Simulation summary

At the WC level, cubic Al4TiY (No. 216) (on the lattice of YScAl4) shows an electronic density of states near the Fermi level (within about 0.2 eV) of 0.514 states/eV per atom.